When gaseous Sc(NHMe)3 (name: tris(methylamido)scandium) is calculated with ωB97M-V without VV10//ωB97X-D3(BJ) (remark: not checked against measurements), the orientationally averaged static electronic polarizability is 15.6 Å3.

We ran ωB97M-V without VV10//ωB97X-D3(BJ) on gaseous CoCp(C2Me2)(CO) (name: (2-butyne)(carbonyl)(cyclopentadienyl)cobalt) (remark: not checked against measurements) and found that its orientationally averaged static electronic polarizability is 21.1 Å3.

We ran ωB97M-V without VV10//ωB97X-D3(BJ) on gaseous TeH(OtBu) (name: (tert-butoxo)hydridotellurium) (remark: not checked against measurements) and found that its orientationally averaged static electronic polarizability is 14.2 Å3.

When gaseous LaH(tBu)2 (name: bis(tert-butyl)hydridolanthanum) is calculated with ωB97M-V without VV10//ωB97X-D3(BJ) (remark: not checked against measurements), the orientationally averaged static electronic polarizability is 24.7 Å3.